First-principles data

Within PBEsol ΔSCF on r2SCAN+rVV10 geometries, an O atom (bonded to 2 O) of intact adsorbed O3 on monoclinic HfO2(-111) fluorinated to 18.3 F atoms/nm² (θ = 0.76 nm⁻²) (remark: its lab check passed, but had no case like this; the surface is metastable, as it has a lower form; less sure, as electrons probably drifted into a level that the hole pulls down; functionals disagree widely) is found to have an O 1s core-level binding energy (CLBE, from the surface's pre-adsorption vacuum level, aligned to one measured peak) of 544.98 eV and an O 1s CLS relative to the substrate component of 7.15 eV.

Within PBEsol ΔSCF on r2SCAN+rVV10 geometries, an O atom (in C5O5W; bonded to C; 3.6 Å above the adsorbate-free surface's top heavy atom; one of 4 alike) of the adsorbed product of the step W(CO)6 → W(CO)5* + CO on α-cristobalite SiO2(101) slab with single (Q3) silanols at a coverage of 4.9 nm⁻² (θ = 0.61 nm⁻²) (remark: its lab check passed, but had no case like this; the product may have lower forms) is found to have an O 1s core-level binding energy (CLBE, from the surface's pre-adsorption vacuum level, aligned to one measured peak) of 538.76 eV and an O 1s CLS relative to the substrate component of 0.82 eV.